Computed values

r2SCAN+SOC gives L12 VPd3 (remark: not the ground state) a density of states within about 0.2 eV of the Fermi level of 1.211 states/eV per atom, a largest spin moment on one atom of 1.647 μB and a largest orbital moment on one atom, in size of 0.023 μB. DFT (PBEsol) gives Mg2TiGa (space group P4/mmm) a density of states within about 0.2 eV of the Fermi level of 0.585 states/eV per atom, a mean Fermi velocity of 3.581 10⁵ m/s, a shear modulus (Hill average) of 49.78 GPa, a Young's modulus (Hill average) of 122.0 GPa, an elastic constant C11 of 113.2 GPa and an elastic constant C12 of 72.07 GPa. DFT (PBEsol) predicts that Sc4Cu3 (space group R-3m) (on the lattice of Sc4Ir3) has a density of states within about 0.2 eV of the Fermi level of 0.987 states/eV per atom. r2SCAN meta-GGA predicts that Mg2ScZn6 (space group P6/mmm) (fixed Mg2TiZn6 cell) has a density of states within about 0.2 eV of the Fermi level of 0.430 states/eV per atom. DFT (PBEsol) predicts that AuB3 (space group P-6m2) has a density of states within about 0.2 eV of the Fermi level of 0.050 states/eV per atom, a Drude plasma energy (mean over directions) of 3.646 eV, a Drude plasma energy (in the basal plane) of 3.486 eV, a Drude plasma energy (along c) of 3.949 eV, a resistivity times mean free path, ρλ (mean over directions) of 35.98 10⁻¹⁶ Ω m² and a resistivity times mean free path, ρλ (in the basal plane) of 39.57 10⁻¹⁶ Ω m². r2SCAN+rVV10 gives scandium monosilicide (space group Pnma) a density of states within about 0.2 eV of the Fermi level of 0.455 states/eV per atom. optB88-vdW predicts that SrPdPt2O6 (space group Cmmm) has a density of states within about 0.2 eV of the Fermi level of 0.166 states/eV per atom. DFT (PBEsol) predicts that Zn3HgS3Te (space group Pmm2) (fixed Cd3HgS3Te cell) has a density of states within about 0.2 eV of the Fermi level of 0.052 states/eV per atom. r2SCAN-L predicts that BePbSb2 (space group I-42d) has a density of states within about 0.2 eV of the Fermi level of 0.118 states/eV per atom. DFT (PBEsol) predicts that ScNi4Pb (space group Cmmm) (fixed ScNi4Ga cell) has a density of states within about 0.2 eV of the Fermi level of 0.735 states/eV per atom. DFT-LDA predicts that CoPtSe4 (space group P2/m) (+3% uniaxial strain along [010], other dimensions held) has a density of states within about 0.2 eV of the Fermi level of 0.349 states/eV per atom. BEEF-vdW predicts that W2IrRu (space group P4/mmm) has a density of states within about 0.2 eV of the Fermi level of 0.779 states/eV per atom, a mean Fermi velocity of 5.447 10⁵ m/s, a Drude plasma energy (mean over directions) of 7.380 eV, a Drude plasma energy (in the basal plane) of 7.991 eV, a Drude plasma energy (along c) of 5.973 eV and a resistivity times mean free path, ρλ (mean over directions) of 6.163 10⁻¹⁶ Ω m². r2SCAN meta-GGA predicts that Ag3AsSe4 (space group P-43m) ((111) in-plane biaxial strain of -2.4%) has a density of states within about 0.2 eV of the Fermi level of 0.357 states/eV per atom, an energy relative to the unstrained cell of 6.031 meV/atom and a mean in-plane stress, positive in tension of -1.493 GPa. HSEsol predicts that ReAg8 (space group I4/mmm) has a density of states within about 0.2 eV of the Fermi level of 0.344 states/eV per atom, a spin polarisation near the Fermi level of -47.56 % and a largest spin moment on one atom of 2.921 μB. r2SCAN meta-GGA gives NiAs-type niobium(II) sulfide (space group P63/mmc) ((10-10) in-plane biaxial strain of +3%) a density of states within about 0.2 eV of the Fermi level of 0.672 states/eV per atom, a mean Fermi velocity of 5.281 10⁵ m/s, an energy relative to the unstrained cell of 24.19 meV/atom and a mean in-plane stress, positive in tension of 8.360 GPa. HSEsol gives Zr3TaNi2 (space group Fmm2) a density of states within about 0.2 eV of the Fermi level of 0.579 states/eV per atom. LDA (VWN) predicts that PdNiGe (space group P4/nmm) ([110] axis strained uniaxially by +0.5%) has a density of states within about 0.2 eV of the Fermi level of 0.170 states/eV per atom. WC gives AuRhCuZn (space group F-43m) a density of states within about 0.2 eV of the Fermi level of 0.217 states/eV per atom and a mean Fermi velocity of 8.097 10⁵ m/s. HSE06 hybrid DFT gives WRu3Si4 (space group R3) (on the lattice of WRu3Ge4) a density of states within about 0.2 eV of the Fermi level of 0.322 states/eV per atom. WC predicts that alpha-VIr (space group Cmmm) ([100] axis strained uniaxially by -0.5%) (remark: doubtful: the average over energy may be far from the value at the Fermi level itself, and can even change the other way) has a density of states within about 0.2 eV of the Fermi level of 0.638 states/eV per atom. HSE06 hybrid DFT gives Y2ZnIn (space group P4/mmm) ([001] axis strained uniaxially by +1.2%) a density of states within about 0.2 eV of the Fermi level of 0.526 states/eV per atom, a mean Fermi velocity of 4.685 10⁵ m/s, an energy relative to the unstrained cell of 0.884 meV/atom and a uniaxial stress, positive in tension of 0.852 GPa. DFT-LDA gives TiW (space group Fd-3m) a density of states within about 0.2 eV of the Fermi level of 1.493 states/eV per atom and a mean Fermi velocity of 4.230 10⁵ m/s. AM05 gives HfTiNbAu (space group P4mm) a density of states within about 0.2 eV of the Fermi level of 1.045 states/eV per atom and a mean Fermi velocity of 3.511 10⁵ m/s. DFT (PBEsol) predicts that HfRh (space group Pmma) has a density of states within about 0.2 eV of the Fermi level of 0.816 states/eV per atom, a mean Fermi velocity of 4.999 10⁵ m/s, a Drude plasma energy (mean over directions) of 6.233 eV and a resistivity times mean free path, ρλ (mean over directions) of 7.250 10⁻¹⁶ Ω m². HSE06 hybrid DFT predicts that MgScHf2N (space group P4/mmm) has a density of states within about 0.2 eV of the Fermi level of 0.376 states/eV per atom. HSE06 hybrid DFT gives Er2PdAg (space group P4/mmm) a density of states within about 0.2 eV of the Fermi level of 0.514 states/eV per atom, a spin polarisation near the Fermi level of -2.25 % and a largest spin moment on one atom of 3.059 μB. r2SCAN+SOC gives Nb2TaMo (space group C2/m) (fixed Nb2WMo cell) a density of states within about 0.2 eV of the Fermi level of 1.105 states/eV per atom and a mean Fermi velocity of 5.426 10⁵ m/s. HSE06 hybrid DFT gives Ir3PtCu4 (space group P4/mmm) (fixed Ir3PtAl4 cell) a density of states within about 0.2 eV of the Fermi level of 1.216 states/eV per atom. HSE06 hybrid DFT predicts that TiRuCoP2 (space group I-4m2) has a density of states within about 0.2 eV of the Fermi level of 0.354 states/eV per atom. BLYP predicts that MgRhGa (space group P-62m) has a density of states within about 0.2 eV of the Fermi level of 0.406 states/eV per atom. r2SCAN meta-GGA gives MgSi2 (space group R-3m) a density of states within about 0.2 eV of the Fermi level of 0.244 states/eV per atom, a mean Fermi velocity of 7.672 10⁵ m/s, a shear modulus (Hill average) of 41.55 GPa, a Young's modulus (Hill average) of 104.2 GPa, an elastic constant C11 of 156.2 GPa and an elastic constant C12 of 44.42 GPa. MS2 gives CdGeSe2 (space group P4/mmm) a density of states within about 0.2 eV of the Fermi level of 0.088 states/eV per atom.